[CCSD(T)//ωB97X-D3(BJ)] gas-phase dissociative ionization e⁻ + GeMe3(NH2) → GeMe2(NH2) + CH3⁺ + 2 e⁻ (remark: not checked against measurements): thermodynamic threshold energy at 0 K = 13.19 eV
[B2GP-PLYP-D3(BJ)//ωB97X-D3(BJ)] the gas-phase ion-pair formation e⁻ + GaCl2I → GaCl2⁺ + I⁻ + e⁻ (remark: not checked against measurements): thermodynamic threshold energy at 0 K = 8.14 eV
[ωB97M-V//ωB97X-D3(BJ)] dissociative electron attachment to gas-phase AsO₂(OH) producing AsO₂⁻ and OH (remark: not checked against measurements): thermodynamic threshold energy at 0 K = -0.42 eV
[B2GP-PLYP-D3(BJ)//ωB97X-D3(BJ)] the gas-phase ion-pair formation e⁻ + HfH3(SH) → HfH3⁺ + SH⁻ + e⁻ (remark: not checked against measurements): thermodynamic threshold energy at 0 K = 9.51 eV
[B2GP-PLYP-D3(BJ)//ωB97X-D3(BJ)] gas-phase ion-pair formation e⁻ + Si(NMe2)2(NEtMe) → Si(NMe2)2⁺ + NEtMe⁻ + e⁻ (remark: not checked against measurements): thermodynamic threshold energy at 0 K = 8.81 eV
[PBE0-D3(BJ)//ωB97X-D3(BJ)] gas-phase electron-impact dissociative ionization AuCl + e⁻ → Au⁺ + Cl + 2e⁻ (remark: not checked against measurements): thermodynamic threshold energy at 0 K = 12.19 eV
[PBE0-D3(BJ)//ωB97X-D3(BJ)] gas-phase dissociative ionization e⁻ + Zn(iPr) → Zn + iPr⁺ + 2 e⁻ (remark: not checked against measurements): thermodynamic threshold energy at 0 K = 7.68 eV
[CCSD(T)//ωB97X-D3(BJ)] the gas-phase dissociative ionization e⁻ + Mn(CO)2 → Mn(CO)⁺ + CO + 2 e⁻ (remark: not checked against measurements; a large triples correction; spin-contaminated): thermodynamic threshold energy at 0 K = 7.12 eV
[r²SCAN-D4//ωB97X-D3(BJ)] gas-phase ion-pair formation e⁻ + RhCp(CO)(PH3) → Rh(CO)(PH3)⁺ + Cp⁻ + e⁻ (remark: not checked against measurements; a ground state's spin is unsure): thermodynamic threshold energy at 0 K = 8.95 eV
[CCSD(T)//ωB97X-D3(BJ)] dissociative (e,2e) ionization of gas-phase TeO₂(OH) to OH⁺ and neutral TeO₂ (remark: not checked against measurements): thermodynamic threshold energy at 0 K = 14.33 eV
[r²SCAN-D4//ωB97X-D3(BJ)] the gas-phase ion-pair formation e⁻ + ZrF2(OH)2 → ZrF2(OH)⁺ + OH⁻ + e⁻ (remark: not checked against measurements): thermodynamic threshold energy at 0 K = 11.04 eV
[PBE0-D3(BJ)//ωB97X-D3(BJ)] the gas-phase dissociative electron attachment e⁻ + CHF2CN → CHFCN⁻ + F, parent molecule: difluoroacetonitrile (remark: not checked against measurements): thermodynamic threshold energy at 0 K = 2.92 eV
[ωB97M-V//ωB97X-D3(BJ)] e + RuF₂(CO)₄ → F + RuF(CO)₄+ + 2e (dissociative ionization, gas phase) (remark: not checked against measurements): thermodynamic threshold energy at 0 K = 11.45 eV
[PBE0-D3(BJ)//ωB97X-D3(BJ)] the gas-phase dissociative ionization e⁻ + Nb(NtBu)Cl → NbCl⁺ + NtBu + 2 e⁻ (remark: not checked against measurements): thermodynamic threshold energy at 0 K = 12.53 eV
[PBE0-D3(BJ)//ωB97X-D3(BJ)] cleavage of the AsH–vinyl bond upon electron attachment to the isolated molecule to give the AsH⁻ anion and C₂H₃ (remark: not checked against measurements): thermodynamic threshold energy at 0 K = 2.00 eV
[B2GP-PLYP-D3(BJ)//ωB97X-D3(BJ)] e + CHF₂Cl → F + CHFCl+ + 2e (dissociative ionization, gas phase) (remark: this method's mean absolute error is over its lab check's limit): thermodynamic threshold energy at 0 K = 13.36 eV